Simulation summary

When ZnTaNO₂ (No. 140) is calculated with r2SCAN meta-GGA, the hole mass (harmonic mean over directions) is 0.401 m_e.

When Ba₃MgCd₂O₆ (No. 5) is calculated with GGA-PBEsol (remark: doubtful), the hole mass (harmonic mean over directions) is 4.892 m_e.

We ran rVV10 on Na₂PtI₄Br₂ (No. 2) and found that its hole mass (harmonic mean over directions) is 0.585 m_e, its shear modulus (Hill average) is 7.54 GPa, its Young's modulus (Hill average) is 19.85 GPa, its highest zone-centre vibration of the computed cell is 198.0 cm⁻¹, its energy of mixing from Na2PtI6 and Na2PtBr6 in the R-3 structure is 5.763 meV/atom and its Poisson's ratio (Hill average) is 0.316.

We ran SCAN on HfSn₃S₃Se₅ (No. 156) and found that its hole mass (harmonic mean over directions) is 0.581 m_e.

We ran r2SCAN meta-GGA on Na6OS2 (P-3m1) and found that its hole mass (harmonic mean over directions) is 0.946 m_e.

When Sr₂ZnO₂Br₂ (No. 12) is calculated with GGA-PBEsol (remark: doubtful: two programs disagree under PBEsol), the hole mass (harmonic mean over directions) is 1.708 m_e.

We ran GGA-PBEsol on Mg5S3Se2 (Cm) (remark: doubtful) and found that its hole mass (harmonic mean over directions) is 0.963 m_e.

When KScTe₂ (No. 194) is calculated with BEEF-vdW, the hole mass (harmonic mean over directions) is 0.354 m_e, the shear modulus (Hill average) is 17.42 GPa, the Young's modulus (Hill average) is 43.69 GPa, the elastic constant C11 is 53.72 GPa and the elastic constant C12 is 18.60 GPa.

We ran SOGGA on SrCaZn2Cl8 (I-4) and found that its hole mass (harmonic mean over directions) is 1.470 m_e and its energy of mixing from SrZnCl4 and CaZnCl4 in the I41/a structure is 2.774 meV/atom.

We ran r2SCAN+D3(BJ)-ATM on RbCuSe (No. 139) and found that its hole mass (harmonic mean over directions) is 2.595 m_e.

When RhAsSe (No. 29) is calculated with r2SCAN meta-GGA (remark: doubtful), the hole mass (harmonic mean over directions) is 0.395 m_e.

We ran DFT-LDA on AgGaP₂S₆ (No. 5) and found that its hole mass (harmonic mean over directions) is 0.714 m_e.

When KNaMg₂As₂ (No. 99) is calculated with r2SCAN meta-GGA (remark: doubtful), the hole mass (harmonic mean over directions) is 0.411 m_e.

When Sr₂SnS₃ (No. 15) is calculated with r2SCAN meta-GGA (remark: doubtful), the hole mass (harmonic mean over directions) is 0.562 m_e.

When TiMnRhSi (F-43m) is calculated with SCAN, the hole mass (harmonic mean over directions) is 0.447 m_e.

When Cd₇S₅Se₂ (No. 160) is calculated with GAM, the hole mass (harmonic mean over directions) is 0.402 m_e.

When Mg₅HgO₆ (No. 187) is calculated with mBJ, the hole mass (harmonic mean over directions) is 0.554 m_e and the median energy of the optical transitions is 9.616 eV.

We ran GGA-PBEsol on RbBiSe₂ (No. 166) (remark: doubtful) and found that its hole mass (harmonic mean over directions) is 0.737 m_e.

We ran vdW-DF3-opt2 on K₂CdTiO₄ (No. 82) (remark: doubtful) and found that its hole mass (harmonic mean over directions) is 5.737 m_e.

When Mg3BN3 (P63/m) is calculated with GGA-PBEsol, the hole mass (harmonic mean over directions) is 1.955 m_e, the shear modulus (Hill average) is 91.95 GPa, the Young's modulus (Hill average) is 226.1 GPa, the energy relative to the P63/mmc structure is -31.48 meV/atom and the Poisson's ratio (Hill average) is 0.230.

When K2NaInI4 (P2/m) is calculated with GGA-PBEsol, the hole mass (harmonic mean over directions) is 1.129 m_e, the shear modulus (Hill average) is 6.56 GPa, the Young's modulus (Hill average) is 17.11 GPa, the Poisson's ratio (Hill average) is 0.305 and the longitudinal speed of sound in a polycrystal is 2.492 km/s.

When Al3P2As (C222) is calculated with r2SCAN+SOC, the hole mass (harmonic mean over directions) is 0.332 m_e.

We ran GGA-PBEsol on SrHSI (No. 186) (remark: doubtful) and found that its hole mass (harmonic mean over directions) is 1.671 m_e.

When HgAlPSe (R3m) is calculated with BEEF-vdW, the hole mass (harmonic mean over directions) is 0.150 m_e.